Calculated properties

| Compound | Case | Theory | Result |
|---|---|---|---|
| second transition state in the aqueous cleavage of the Si-O bond of Si(OH)3-OH by H3PO4 | 2 further explicit waters, etchant at 1 mol/L, associative path; at this point: H transfer | B3LYP-D4/C-PCM | Si–O_LG distance (LG: leaving group) 1.742 angstrom; magnitude of the imaginary frequency ν‡ 426 cm⁻¹ |
| protonolysis reaction SiH₂I₂(g) + H₂O₂(g) → SiH₂IOOH(g) + HI(g) | - | ωB97X-D3(BJ) | length of the newly formed Si–O bond in the first product 1.67 angstrom; Mayer bond order of the new Si-O bond in the first product 1.18; Hirshfeld stockholder charge on the first product's silicon atom 0.35 e; H-I bond length in the second product (bond formed by the reaction) 1.61 angstrom; Mayer bond index for the H-I bond formed in the second product 0.99 |
| fourth intermediate in the aqueous cleavage of the Si-O bond of SiF3-OTi(OH)3 (a cluster model of a silicate of Ti) by HF | 3 further explicit waters, etchant at 1 mol/L, associative path; at this point: adduct | B3LYP-D4/C-PCM | Si–O_LG distance (LG: leaving group) 1.883 angstrom |
| wet-etch intermediate for aqueous cleavage of the Si-O bond in Si(OSiH₃)(CH₃)₂-OSiH₃, a cluster model of carbon-doped oxide low-k, by H₂F₃⁻ | 3 further explicit waters, etchant at 1 mol/L, associative path; at this point: adduct | B3LYP-D4/C-PCM | Si–O_LG distance (LG: leaving group) 1.993 angstrom; internuclear separation R(Si–F) of the new bond 1.775 angstrom; ∠(new bond, bond to LG) 174 degrees |
| second transition state in the aqueous cleavage of the Si-O bond of Si(CH=CH2)(CH3)2-OSiH3 (a cluster model of a silylated oxide or low-k film) by OH⁻ | 3 further explicit waters, etchant at 1 mol/L, associative path; at this point: Si-O breaks | B3LYP-D4/C-PCM | Si–O_LG distance (LG: leaving group) 2.293 angstrom; magnitude of the imaginary frequency ν‡ 118 cm⁻¹ |
| second transition state in the aqueous cleavage of the Si-O bond of Si(OSiH3)3-OH (a cluster model of SiO2) by water (helped by acetic acid) | 3 further explicit waters, etchant at 1 mol/L, associative path; at this point: Si-O breaks and 2 H transfers | B3LYP-D4/C-PCM | Si–O_LG distance (LG: leaving group) 1.848 angstrom; magnitude of the imaginary frequency ν‡ 626 cm⁻¹ |
| second intermediate in the aqueous cleavage of the Si-O bond of SiF3-OAl(OH)2(H2O) (a cluster model of a silicate of Al) by water | 3 further explicit waters, in pure water, associative path; at this point: adduct | B3LYP-D4/C-PCM | Si–O_LG distance (LG: leaving group) 1.796 angstrom |
| TS3 for H2O-mediated Si-O bond rupture in SiF₃-OSiH₃, a cluster representing SiO₂, in aqueous solution | 4 further explicit waters, in pure water, associative path; at this point: Si-O breaks and H transfer | B3LYP-D4/C-PCM | Si–O_LG distance (LG: leaving group) 2.474 angstrom; magnitude of the imaginary frequency ν‡ 88 cm⁻¹ |
| first transition state in the aqueous cleavage of the Si-O bond of Si(OH)-O at a corner of the cube Si8O12, whose other corners bear H (a cluster model of SiO2) by water (helped by H3PO4) | 3 further explicit waters, etchant at 1 mol/L, associative path; at this point: Si-O forms and 2 H transfers | B3LYP-D4/C-PCM | Si–O_LG distance (LG: leaving group) 1.788 angstrom; magnitude of the imaginary frequency ν‡ 482 cm⁻¹; r(Si–O, forming) 1.815 angstrom; entering group–reaction centre–leaving group angle 172 degrees |
| first transition state in the aqueous cleavage of the Si-O bond of Si(CH3)2(OH)-OSiH3 (a cluster model of a low-k organosilicate) by OH⁻ with N(CH3)4⁺ | 3 further explicit waters, etchant at 1 mol/L, its parts already together, associative path; at this point: Si-O forms | B3LYP-D4/C-PCM | Si–O_LG distance (LG: leaving group) 1.707 angstrom; magnitude of the imaginary frequency ν‡ 109 cm⁻¹; r(Si–O, forming) 2.493 angstrom; entering group–reaction centre–leaving group angle 173 degrees |
| second transition state in the aqueous cleavage of the Si-O bond of Si(OH)2-O in the ring Si(OH)2O(SiH2O)3 (a cluster model of SiO2) by two HF | 3 further explicit waters, etchant at 1 mol/L, its parts already together, associative path; at this point: H transfer | B3LYP-D4/C-PCM | Si–O_LG distance (LG: leaving group) 1.658 angstrom; magnitude of the imaginary frequency ν‡ 523 cm⁻¹ |
| the first transition state in the aqueous cleavage of the Si-O bond of Si(OH)3-OAl(OH)3⁻ (a cluster model of a silicate of Al) by water (helped by H3PO4) | 3 further explicit waters, etchant at 1 mol/L, associative path; at this point: Si-O forms and H transfer | B3LYP-D4/C-PCM | Si–O_LG distance (LG: leaving group) 1.682 angstrom; magnitude of the imaginary frequency ν‡ 611 cm⁻¹; r(Si–O, forming) 1.979 angstrom; entering group–reaction centre–leaving group angle 87 degrees |
| the first intermediate in the aqueous cleavage of the Si-O bond of Si(C6H5)(OH)2-OSiH3 (a cluster model of a low-k film or a silane's monolayer) by water | 3 further explicit waters, in pure water, associative path; at this point: adduct | B3LYP-D4/C-PCM | Si–O_LG distance (LG: leaving group) 1.724 angstrom |
| TS3 for Si–O bond cleavage in Si(OSiH₃)F₂-OSiH₃ (SiO₂ cluster model) by aqueous OH⁻ | 6 further explicit waters, etchant at 1 mol/L, associative path; at this point: 2 H transfers | B3LYP-D4/C-PCM | Si–O_LG distance (LG: leaving group) 1.799 angstrom; magnitude of the imaginary frequency ν‡ 713 cm⁻¹ |
| first transition state in the aqueous cleavage of the Si-O bond of Si(CH2OH)(OH)2-OSiH3 (a cluster model of a low-k film or a silane's monolayer) by H3PO4 | 3 further explicit waters, etchant at 1 mol/L, associative path; at this point: Si-O forms | B3LYP-D4/C-PCM | Si–O_LG distance (LG: leaving group) 1.697 angstrom; magnitude of the imaginary frequency ν‡ 76 cm⁻¹; r(Si–O, forming) 2.099 angstrom; entering group–reaction centre–leaving group angle 179 degrees |
| gas-phase encounter complex of Si(OCH₃)₃(CH₂CH₂CH₃) and SiCl(OSiH₃)₃ leading to SiCl(OCH₃)₂(CH₂CH₂CH₃) and Si(OCH₃)(OSiH₃)₃ | singlet; second reactant: a molecular model of a chloride; surface modeled: silica | ωB97X-D3(BJ) | Si–O distance (bond formed in the reaction) 3.33 angstrom; Mayer bond order of the Si–O bond formed in the reaction 0.00 |